First-principles data

We ran B2GP-PLYP-D3(BJ)//ωB97X-D3(BJ) on the gas-phase dissociative ionization e⁻ + RhCp(CO)(PH3) → Rh(CO)(PH3) + Cp⁺ + 2 e⁻ (remark: not checked against measurements) and found that its thermochemical threshold energy at 0 K is 12.11 eV.
When the CsCl-type NiAl(110) / CsCl-type IrAl(110) junction (listed from the bottom up, strained by up to 2.3%, close-packed rows parallel) is calculated with PBEsol + Landauer transport (remark: the same calculation in r2SCAN missed its lab check on sharp joins of pure metals; an idealized interface), the specific resistance is 3.89 fΩ m², the mean electron reflection probability (incident from the lower NiAl) is 82.9 %, the mean electron reflection probability (incident from the upper IrAl) is 51.2 % and the Landauer conductance per area is 0.1723 ×10¹⁵ S/m².
We ran CCSD(T)//ωB97X-D3(BJ) on the gas-phase DI channel e⁻ + SiF₃Br → 2e⁻ + SiF₂Br⁺ + F (remark: not checked against measurements) and found that its thermochemical threshold energy at 0 K is 15.25 eV.
When interstitial Cu at the Σ7 (321)[-111] symmetric tilt grain boundary in diamond-cubic Si (most stable interstitial site, charge 0, one solute atom per 1.66 nm²) is calculated with r2SCAN (remark: not checked against measurements), the segregation energy from an interstitial site in bulk Si (negative if bound) is -0.70 eV.
When an O atom (bonded to 3 Zn; 3.88 Å from the defect) at an O vacancy (charge +2; the missing O was bonded to 4 Zn; nearest metals Zn at 1.9 Å, Zn at 2.3 Å, Zn at 2.3 Å, Zn at 2.6 Å and Zn at 3.1 Å) in amorphous ternary oxide containing indium and zinc in a mole ratio of 1 to 5 is calculated with LAK on r2SCAN geometries (remark: such values missed their lab check; a learned potential made the glass), the quadrupole coupling C_Q of ¹⁷O is 3.59 MHz.
When HfO₂:(Al,Nb) in the polar Pca2₁ phase, on 6.25% and 6.25% of cation sites respectively (stress-free, one quasi-random Hf28Al2Nb2O64 cell, uniform polarization reversal with oxygen crossing the cation planes, through Pbcm) is calculated with r2SCAN (remark: not checked against measurements), the switching barrier is 168.8 meV per formula unit, the energy of the reversed state relative to the start, with the dopants left in place is 2.4 meV per formula unit and the spontaneous polarization (half the charge switched along c) is 76.8 μC/cm².
We ran ωB97X-D3(BJ) on gaseous ZnMe(GeH3)⁺ (doublet, cation of: (germyl)(methyl)zinc) and found that its Hirshfeld charge on the Zn atom is 0.55 e, its Hirshfeld charge on the methyl ligand is 0.10 e, its Hirshfeld charge on the germyl ligand is 0.35 e, its Hirshfeld spin population on the Zn atom is 0.15, its Hirshfeld spin population on the methyl ligand is 0.39 and its Hirshfeld spin population on the germyl ligand is 0.46.
When Pt_Ga in GaN (charge 0, spin 3/2, about C3v symmetry, nucleus: Ga with 4 N at 1.94 to 1.96 Å, 5.21 Å from the atom with the most spin) is calculated with r2SCAN on HSE06 geometries (remark: the isotropic part lacks core polarization; in a test radical the isotropic part was over 25% off the all-electron value), the isotropic ⁶⁹Ga hyperfine coupling a is 3.52 MHz and the axial ⁶⁹Ga hyperfine coupling b (A∥ = a + 2b) is 0.34 MHz.